DFT results

[DFT-PBE] InNi₂Sb (Immm), at a pressure of 6 GPa: unit-cell edge length a = 4.458 Å, b-axis length = 4.458 Å, lattice parameter c = 6.305 Å, crystal density = 9.381 g cm⁻³, ⟨dNN⟩ = 2.730 Å, shortest bond length from Ni to its first coordination sphere = 2.730 Å
[DFT-PBE] NiWO4 (P2/c), +2.4% uniaxial strain along [100], other dimensions held: average electron effective mass = 0.96 m_0